a mean-field microkinetic model on optB88-vdW//rev-vdW-DF2 (worse than guessing on published processes) run on ruthenium thermal ALD on the Ru(10-11) surface by alternating Ru(CHD)(CO)3 and H2 pulses, doses: 10 Pa for 2 s then 100 Pa for 10 s, with 5 s purges, chd: 1,3-cyclohexadiene (remark: this model missed its lab check; the precursor already loosens a ligand as it lands; the model has no sink for the precursor's carbon, so any that stays limits growth; unlimited, CVD-like growth from an endless supply of gas, with solid C favoured) finished: net Ru growth per cycle at 100 °C = 4.0 atoms/nm², net Ru growth per cycle at 200 °C = 2800 atoms/nm², net Ru growth per cycle at 300 °C = 97000 atoms/nm², net Ru growth per cycle at 400 °C = 7300 atoms/nm²
HSE06 run on gallium nitride, interstitial H atom adjacent to a substitutional S impurity at the N site, net magnetization 0 μB (q = +2), 1 μB (q = +1) (remark: one charge is never the lowest (negative U); the pair isn't bound at some charges; such values missed their lab check) finished: Franck–Condon energy EFC in final charge state +2, from the ground-state geometry of initial charge state +1 = 0.93 eV, Huang–Rhys factor in charge state +2, starting from the geometry of charge state +1 = 26, effective phonon frequency ħΩ for charge state +2 in the +2/+1 configuration coordinate diagram = 32 meV, effective phonon frequency ħΩ for charge state +1 in the +2/+1 configuration coordinate diagram = 34 meV, 0 K emission peak width (FWHM) for capture of a VBM hole by the +1 charge state = 0.45 eV
HSE06-D3(BJ)//r2SCAN+rVV10 run on (001)-(2×1) surface of Ge, clean away from the reaction site, reaction PH* → P* + H* (decomposition of an adsorbed fragment; the group's H moves to a surface Ge atom that is bonded to its site) bridging neighbouring atoms of two dimers in one row (Ge and Ge), in-plane supercell area 2.56 nm² (remark: not checked against measurements; the surface rearranged as it relaxed) finished: ΔE to the best-site product found = -0.17 eV
HSE06 run on aluminum nitride, substitutional Ge impurity at the Al site adjacent to a substitutional Ge impurity at the Al site, charge -1, spin 1/2, about Cs symmetry, nucleus: N with 3 Al at 1.81 to 1.93 Å and 1 Ge at 1.88 Å, 1.88 Å from the atom with the most spin (remark: this charge is never the stable one) finished: isotropic ¹⁴N hfcc = 19.9 MHz, ¹⁴N anisotropic hyperfine constant b (A∥ = a + 2b) = 5.42 MHz, e²Qq/h (¹⁴N) = -2.21 MHz, electric field gradient asymmetry parameter = 0.75, site spin magnetisation (Voronoi-cell integration) = 0.117 electrons, s-orbital spin population in the atom's PAW sphere = 0.008 electrons